[HSE06] K2Li2SnTe4 (Fmm2): computed band gap Eg = 1.71 eV
[r²SCAN+rVV10+SOC] Zn5AuPd4(110) surface (P4/mmm, No. 123), 8.1 Å slab: computed band gap Eg = 0.00 eV
[PBEsol] baddeleyite-type HfO2(110) surface, 7.2 Å slab: computed band gap Eg = 3.98 eV; vs observed: bulk HfO2 (monoclinic, P21/c): band gap 5.7 eV
[HSE06] Ge8Se5S3 (Cm): computed band gap Eg = 0.74 eV
[r2SCAN] CrP2(100) surface (C2/m, No. 12), 7.1 Å slab: computed band gap Eg = 0.00 eV
[PBEsol] SnK2RbSb3(010) surface (Cm, No. 8), 6.5 Å slab: computed band gap Eg = 0.00 eV
[vdW-DF3-opt1] As2PS6 (P-31m, No. 162): computed band gap Eg = 0.00 eV
[r²SCAN+SOC] Mo2Sb3(100) surface (C2/m, No. 12), 17.8 Å slab: computed band gap Eg = 0.00 eV
[LDA] Sc5AsSe5 (C2/m, No. 12): computed band gap Eg = 0.00 eV
[HSE06] PtNi3La2Si4 (P-4m2, No. 115): computed band gap Eg = 0.00 eV
[HSE06] GaRhVTi(110) surface (F-43m, No. 216), 4.3 Å slab: computed band gap Eg = 0.00 eV
[vdW-DF2] Pd4Nb5As4(110) surface (I4/m, No. 87), 22.2 Å slab: computed band gap Eg = 0.00 eV
[HSE06] SnCdAg2Te3Se (Cm, No. 8): computed band gap Eg = 0.60 eV
[HSE06] VPd7 (I4/mmm): computed band gap Eg = 0.00 eV
[HSEsol] HgCd4S3Se2(100) surface (Imm2, No. 44), 8.4 Å slab: computed band gap Eg = 2.14 eV
[HISS] InZnAu4Sr, (100) slab, around 7 Å in thickness: computed band gap Eg = 0.00 eV
[HISS] Ru3V(0001) surface (P63/mmc, No. 194), 8.4 Å slab: computed band gap Eg = 0.00 eV
[HISS] BiLa2Te(101) surface (I41/amd, No. 141), 11.6 Å slab: computed band gap Eg = 0.00 eV
[HISS] Ta3B2, (101) slab, around 9 Å in thickness: computed band gap Eg = 0.00 eV
[HSE06] In2NAs(110) surface (Pmc21, No. 26), 10.1 Å slab: computed band gap Eg = 1.01 eV
[GW (G0W0 from r²SCAN)] Na2H4BO4Cl (P4/nmm, No. 129): computed band gap Eg = 8.09 eV
[PBEsol] Ag3Rb2CsSb2 (R-3m, No. 166): computed band gap Eg = 1.11 eV
[HSE06] CaAuZn3 (Cmcm), (110) surface, 5.1 Å film: computed band gap Eg = 0.00 eV
[HSE06] Nb4AuSiC2 (P-6m2), (11-20) surface, 4.8 Å film: computed band gap Eg = 0.00 eV